Calculated properties

compound	space group	system	method	remark	result
free pair of neutral gold atoms	-	lowest state found, referenced to the free atoms	scalar-relativistic LDA	not checked against measurements	energy relative to the separated atoms at R = 1.6 Å 22.55 eV; energy relative to the separated atoms at R = 1.8 Å 6.711 eV; energy relative to the separated atoms at R = 2 Å 0.115 eV; energy relative to the separated atoms at R = 2.2 Å -2.339 eV; energy relative to the separated atoms at R = 2.4 Å -2.978 eV
gas-phase dissociative electron attachment e⁻ + Hf(MeCp) → Hf + MeCp⁻	-	-	ωB97M-V//ωB97X-D3(BJ)	not checked against measurements; an atom's spin-orbit lowering may be too small	thermochemical onset at 0 K 2.54 eV
low-density amorphous structure of InGaZnO₄ at 4.75 grams per cubic centimetre	-	O vacancy (charge +1; the missing O was bonded to 1 In, 1 Ga and 1 Zn; nearest metals In at 1.7 Å, Zn at 1.9 Å, Ga at 2.7 Å, Zn at 2.9 Å and Zn at 3.6 Å)	LAK on r2SCAN geometries	not checked against measurements; a learned potential made the glass; this form is never the stable one in HSE06	rms width of the whole ESR spectrum from In, Ga and H hyperfine coupling 210.7 mT; rms EPR linewidth ΔB_rms (whole pattern, In, Ga and H hyperfine structure, top-contributing nucleus left out) 15.7 mT; PR_spin (fraction of cell, ≈170 atoms) 0.048
α-alumina	R3̄c, #167	Ca(Al), total magnetic moment 3 μB for q = +2 and 2 μB for q = +1	DFT-HSE06	the spin is unsure	mass-weighted atomic displacement between the relaxed +2 and +1 charge states 1.68 amu^½ Å; largest atomic displacement between the +2 and +1 charge states 0.17 Å
amorphous In-Zn mixed oxide with a molar In-to-Zn ratio of 5:1	-	In atom (neighbours O at 2.07, 2.10, 2.11, 2.23 and 2.36 Å; nearest metal In at 3.10 Å; 1.95 Å from the defect) at an O vacancy (charge +2; the missing O was bonded to 2 In and 1 Zn; nearest metals In at 1.9 Å, Zn at 2.0 Å, In at 2.2 Å, In at 3.0 Å and In at 3.2 Å)	HSE06 on r2SCAN geometries	such values missed their lab check, which had only other elements; a learned potential made the glass; the structure isn't a minimum in HSE06; the sign means little, as η is near 1	¹¹⁵In NQCC (C_Q) 296 MHz; EFG asymmetry parameter η 0.98
NH₂-terminated α-cristobalite SiO₂(101) (4.9 NH₂/nm²)	-	band of the scissor of NH2 bonded to Si (7 modes per cell) at the reacting site before the step N-H* + HfCl4 → N-HfCl3* + HCl, slab model with a cell area of 1.6 nm²	DFT-PBEsol	not checked against measurements; one of several forms of this termination	I_IR per cell (E ⊥ surface) 140 km/mol
W adatom on free-standing monolayer 2H-MoTe₂	-	-	DFT-HSE06	the same atoms are lower as another defect; may be a broken-symmetry spin state; such sites, shapes and spins missed their lab check	total spin magnetisation (q = -1) 5 μ_B
gas-phase reaction Ga(nacnac) → Ga + nacnac	-	nacnac: N,N'-dimethyl-2,4-pentanediiminato	a collision-limit estimate on ωB97M-V//PBE0-D3(BJ)	not checked against measurements	log10 of an upper bound on the high-pressure rate constant in s⁻¹ at 200 °C -24.0; log10 of an upper bound on the high-pressure rate constant in s⁻¹ at 300 °C -16.7; log10 of an upper bound on the high-pressure rate constant in s⁻¹ at 400 °C -11.5
monoclinic (P21/c) Hf0.5Zr0.5O2 with Ga on 6.25% of the cation sites and compensating vacancies on 1.56% of the O sites	-	clamped to the polar phase's (001) plane at -3% biaxial strain, in its own lowest orientation, one quasi-random Hf15Zr15Ga2O63 cell	HSE06 on r2SCAN+rVV10 geometries	not checked against measurements	energy relative to the polar o-phase (Pca2_1) film -53.7 meV per formula unit
ZnCl₂(s)	Pna21	etch reaction ZnCl2(s) + 2 Hacac(g) → Zn(acac)2(g) + 2 HCl(g)	rev-vdW-DF2//r2SCAN+rVV10	only r2SCAN+rVV10 has a lab check's verdict	energy change of the overall reaction per etched atom 1.73 eV
the gas-phase reaction RuCp2 + Si(OH)(NH2)3 → Ru(OSi(NH2)3)Cp + CpH	-	second reactant: a molecular model of a silanol on nitride; surface modeled: silicon nitride	ωB97M-V//ωB97X-D3(BJ)	not checked against measurements; the new group bends back onto the metal, which a surface may not allow	molar reaction enthalpy Δ_rH at T = 298 K 201.1 kJ/mol; free enthalpy of reaction Δ_rG at 100 °C and 1 bar 192.6 kJ/mol; free enthalpy of reaction Δ_rG at 200 °C and 1 bar 191.2 kJ/mol; free enthalpy of reaction Δ_rG at 300 °C and 1 bar 190.0 kJ/mol; free enthalpy of reaction Δ_rG at 400 °C and 1 bar 189.1 kJ/mol
gas-phase dissociative electron attachment e⁻ + InH2(NEt2) → InH2 + NEt2⁻	-	-	CCSD(T)//ωB97X-D3(BJ)	not checked against measurements	thermochemical onset at 0 K 2.06 eV
initially clean GaN(101̄0) with 1.0 adsorbed HCl molecules per nm²	-	in-plane supercell area: 0.99 nm2	r2SCAN+rVV10	-	mean net atomic charge (Bader) before modification, surface N that gains 1 added H neighbors -1.59 e; q_N from Bader analysis, averaged over surface N with 1 bonded added H, after modification -1.49 e; mean N–Ga back-bond length before modification, for back bonds that stay intact, surface N bonded to 1 of the added H 1.858 Å; mean N–Ga back-bond length after modification, intact back bonds of surface N bonded to 1 added H 1.940 Å
single Mn atom on a suspended 1T-PtSe₂ monolayer containing a single Pt vacancy	-	as adsorbed, incident from above, supercell with 47 atoms in the sheet	r2SCAN+rVV10	-	ε_HOMO relative to E_vac on the atom's side -5.84 eV; lowest unoccupied molecular orbital (LUMO) energy with respect to the vacuum on the atom's side of the sheet -4.70 eV
perovskite LaScO3	-	(111) film at -2% biaxial strain, space group P21/c, pseudocubic axes a ≤ b ≤ c	r2SCAN+rVV10	not checked against measurements	cell parameter a 3.990 Å; unit cell parameter b 4.026 Å; lattice parameter c 4.026 Å; V_cell/Z 64.60 Å^3; avg. ∠M–X–M (X = anion linking MX₆ octahedra) 148.9 degrees; largest cell-angle deviation Δθ_max from 90° 1.8 degrees
gas-phase dissociative ionization e⁻ + AlH3(PMe3) → AlH2(PMe3)⁺ + H + 2 e⁻	-	-	ωB97M-V//ωB97X-D3(BJ)	not checked against measurements	thermochemical onset at 0 K 8.83 eV
amorphous In-Ga-Zn oxide (In:Ga:Zn = 2:2:1)	-	In atom (bonded to 6 O; 2.63 Å from the defect) at interstitial H (charge -1; as a hydroxyl; nearest metals In at 2.6 Å, In at 2.8 Å, In at 2.9 Å, Ga at 3.0 Å and In at 3.1 Å)	DFT-r2SCAN	such values missed their lab check, which had only other elements; a learned potential made the glass; the structure isn't a minimum in HSE06; metals trap two of the electrons, and in HSE06 such forms are almost never as stable as charge +1; includes a lasting rearrangement of the glass	¹¹⁵In NQCC (C_Q) 227 MHz; EFG asymmetry parameter η 0.29
clean (0001) facet of Ru	-	reaction C4H9S* + H2O → BuSH + OH* at a full inhibitor layer of butanethiol (bound by BuSH → C4H9S* + ½ H2; 5.7 per nm²), 1.57 nm² periodic slab model	rev-vdW-DF2//r2SCAN+rVV10	r2SCAN+rVV10 missed its lab check on layers' densities and losses; a higher saddle may lie on the way	activation barrier relative to the adsorbed state 1.01 eV; transition-state energy relative to the separated reactants 0.99 eV
TaO₂Br⁻(g) → TaO₂⁻(g) + Br(g)	-	-	ωB97M-V//ωB97X-D3(BJ)	not checked against measurements	reaction energy for dissociation at 0 K 4.42 eV
SiI₃OCH(CH₃)₂ on the Si/Ti-terminated C54 TiSi₂(131) surface (a < b < c setting)	-	-	rev-vdW-DF2	an adsorbate has partly split; some starts fell apart, so it may be short-lived	change in zero-point vibrational energy (ZPVE) upon adsorption -0.02 eV; net adsorbate charge (Bader partitioning of the electron density) -0.97 e; ΔΦ upon adsorption (1 adsorbate per 1.11 nm²) 0.12 eV; upper end of the adsorbate's harmonic vibrational spectrum 3031 cm-1
polar orthorhombic (Pca21) ZrO2 with Sc on 3.12% of the cation sites and Cl on 1.56% of the anion sites	-	stress-free, one quasi-random Zr31ScO63Cl cell, single domain, axis 1 the long one and 3 along the polarization as counted from fluorite	r2SCAN+rVV10	not checked against measurements	elastic stiffness coefficient c44 (Voigt notation) 84 GPa; elastic stiffness coefficient c55 (Voigt notation) 87 GPa; elastic stiffness coefficient c66 (Voigt notation) 122 GPa
atomic Br adsorbed on Si-terminated Mo5Si3(110)	-	-	detailed balance with unit sticking on r2SCAN+rVV10//rev-vdW-DF2	the same calculation in rev-vdW-DF2 missed its lab check on binding energies	log10(k_des/s⁻¹) at 200 °C -23.2; log10(k_des/s⁻¹) at 300 °C -16.7; log10(k_des/s⁻¹) at 400 °C -12.1
Al3Zr	I4/mmm	randomly placed Zr atoms on Al sites, D023 structure, 5.8 per 100 lattice sites, or 8% of the Al sites	DFT-PBEsol	-	minimum interatomic distance r_min for Zr-Zr pairs 2.77 Å; closest Zr···Al contact 2.76 Å; minimum interatomic distance r_min for Al-Al pairs 2.67 Å
gas-phase dissociative electron attachment e⁻ + Si(nPr)F2 → SiF2⁻ + nPr	-	-	r2SCAN-D4//ωB97X-D3(BJ)	not checked against measurements	thermochemical onset at 0 K 1.26 eV